DFT results

monoclinic HfO2 in P21/c, Mn on Hf's site, charge -2, 5 unpaired electrons
functional: r2SCAN
interatomic distance r(Mn–O) to the 7th closest O atom: 2.41 Å
Mn–O stretching force constant for the 7th nearest O atom: -0.6 eV/Å²